r2SCAN+rVV10 predicts that CH6F6N3P (R-3m) has a splitting of the top two valence bands of 0.00 eV.